{"formula": "amorphous InGaZnO4 of low density (5.24 g/cm³)", "case": "O vacancy (charge +1; the missing O was bonded to 1 In and 2 Zn; nearest metals Zn at 2.0 Å, In at 2.2 Å, Zn at 2.9 Å, Ga at 3.1 Å and Ga at 3.3 Å)", "xc": "r²SCAN", "remark": "not checked against measurements; a learned potential made the glass; it may ionize in a larger cell; this form is never the stable one in HSE06", "second-moment width √M_2 of the full In, Ga and H ESR hyperfine envelope [mT]": 363.8, "root-mean-square width of the entire electron spin resonance spectrum arising from indium, gallium and hydrogen hyperfine interactions (neglecting the nucleus that broadens it most) [mT]": 78.9, "participation ratio P of the spin distribution (~170-atom cell, whole cell = 1)": 0.077}